Simulation summary

Within DFT-LDA, the (110) surface of TiCo2Mn (Fm-3m) (4.0 Å film) is found to have a magnetization M of 0.86 Bohr magnetons per atom.
Within GGA-PBE, YCo2Ni2B (#21) (remark: doubtful) is found to have a magnetization M of 0.20 Bohr magnetons per atom.
Within vdW-DF2, a (11-20) slab of CdMnTe2 (#160) (t_film = 4.6 Å) (remark: not the ground state) is found to have a magnetization M of 1.25 Bohr magnetons per atom.
CoPtAl2 (#123) was studied in GGA-PBE, where its magnetization M equals 0.19 Bohr magnetons per atom.